DFT results

According to DFT-r2SCAN, CuYCaSe₃ (No. 63) has a V/N of 23.3 Å3/atom.
At the r2SCAN+rVV10 level, ordered Mg₀.₂₅Zn₀.₇₅Te (No. 31) shows a bulk modulus K of 48 GPa.
At the DFT-r2SCAN level, an interstitial oxygen atom (Oᵢ) in Pd₇B₃ (No. 186) shows a ΔV on adding one O atom of 15.5 Å^3 and a change in total magnetic moment of the cell on adding one O atom of 0.00 μB.
At the DFT-r2SCAN level, a (110)-oriented surface of Fe₄V (No. 69) shows a work function φ of 4.09 eV.
At the DFT-r2SCAN level, the (10-11) surface of Nb2Ni3Si (P63/mmc) shows a work function φ of 4.02 eV.
When KBO2 (R-3c) is measured, the formation enthalpy is -981.6 kJ/mol (298.15 K). According to r2SCAN+rVV10, KBO₂ (potassium metaborate) (No. 167) has an E_f of -2.50 eV per atom.
According to DFT-r2SCAN, a (107)-oriented surface of Ag₅Mg₂Li₂ (No. 139) has a γ_surf of 0.87 J m⁻².
At the optB86b-vdW level, SbTe2 (C2/m) shows a net magnetic moment μ of 0.00 Bohr magnetons per atom.
According to DFT-r2SCAN, a neutral N vacancy in delta′-NbN (P63/mmc) (N-rich) has a defect formation enthalpy ΔH_f of 3.19 eV.
According to RPBE, a (110)-oriented surface of FeMn₃ (No. 47) (remark: relaxed again into space group P4/mmm) has an E_ad of O using RPBE of -1.15 eV, an E_ad of N using RPBE of -1.15 eV and a ΔE_N* − ΔE_O* (RPBE) of -0.002 eV.
According to DFT-r2SCAN, SnHgCuAgSe₄ (No. 82) (elements: metals) has a lowest formation energy of an A_B + B_A antisite defect pair of 0.10 eV.
According to DFT-r2SCAN, a (11-21)-oriented surface of InPdY (No. 189) has a γ_surf of 1.14 J m⁻².